Calculated properties

PBEsol gives PtZn7Ni (space group Fmm2) (on the lattice of PtZn7Ag) a θ_D from the mean sound velocity of 235.9 K.
SevenNet-0 (machine-learned potential) predicts that Ge7C (space group #6) (remark: doubtful: it relaxed to a cell whose proportions differ from the given one's by over 8%) has a θ_D from the mean sound velocity of 234.4 K.
PBEsol predicts that Ag2ZnSiSe2Te2 (space group #5) has a θ_D from the mean sound velocity of 194.7 K.
PBEsol predicts that Ba5Bi2OTe (space group #123) has a θ_D from the mean sound velocity of 174.8 K.
r2SCAN predicts that VGe2 (space group #70) has a θ_D from the mean sound velocity of 468.8 K.
LDA predicts that V2Ir (space group #139) has a θ_D from the mean sound velocity of 397.1 K.
r2SCAN gives MgSnN2 (space group #166) a θ_D from the mean sound velocity of 667.3 K.
PBEsol predicts that CaSiN2 (space group I-42d) has a θ_D from the mean sound velocity of 700.3 K.
PBEsol predicts that La2ZrSn2 (space group Immm) has a θ_D from the mean sound velocity of 236.0 K.
r2SCAN gives MgCu2SnTe4 (space group I-42m) a θ_D from the mean sound velocity of 205.0 K.
N12 gives VCuGa2 (space group P4/mmm) a θ_D from the mean sound velocity of 439.3 K.
PBEsol predicts that TiSe (space group P-6m2) has a θ_D from the mean sound velocity of 487.7 K.
PBEsol predicts that NiCu5 (space group #65) (at 5 GPa) has a θ_D from the mean sound velocity of 411.7 K.
PBEsol predicts that GaCu2Ag (space group P4/mmm) (on the lattice of AuCu2Ag) has a θ_D from the mean sound velocity of 245.2 K.
r2SCAN predicts that HfMo5 (space group Cmmm) has a θ_D from the mean sound velocity of 401.7 K.
PBEsol gives BaCa4Bi2O2 (space group Pmm2) a θ_D from the mean sound velocity of 234.4 K.
PBEsol gives Si24H56BiI9N4 (space group #2) a θ_D from the mean sound velocity of 111.7 K.
PBEsol gives RbZnP (space group #187) a θ_D from the mean sound velocity of 291.9 K.
PBEsol predicts that Ag7Al (space group Pmmm) has a θ_D from the mean sound velocity of 234.8 K.
PET-MAD-S 1.6+D3(BJ) (machine-learned potential) gives SnGeSi4N8 (space group #6) a θ_D from the mean sound velocity of 677.7 K.
PET-OMat-S (machine-learned potential) predicts that CoCu (space group #166) has a θ_D from the mean sound velocity of 415.2 K.
PBEsol gives B2PSb (space group #160) a θ_D from the mean sound velocity of 622.1 K.
r2SCAN gives CrVO4-type GaPO4 (on the lattice of AlPO4) a θ_D from the mean sound velocity of 718.6 K.
PBEsol predicts that Li2Ga2S3Te (space group #5) has a θ_D from the mean sound velocity of 274.5 K.